First-principles data

(111)-oriented aluminum with 1.2 × 10¹⁴ fluorine atoms/cm² added to its bare surface, recoil ejection of F from the surface, kick along the outward normal to the F atom, which has 1 F-Al bond to the surface and is outermost, 0.83 nm² cell at 0 K, one trajectory after a recoil of 6.61 eV | r2SCAN molecular dynamics (remark: the fragment may still share charge with the slab where its flight was stopped) | force pulling the F back (at 6.83 fs) 3.26 eV/Å | force pulling the F back (at 14.77 fs) 2.40 eV/Å | force pulling the F back (at 22.49 fs) 1.78 eV/Å | force pulling the F back (at 33.21 fs) 1.24 eV/Å | force pulling the F back (at 45.52 fs) 0.49 eV/Å | force pulling the F back (at 56.68 fs) 0.38 eV/Å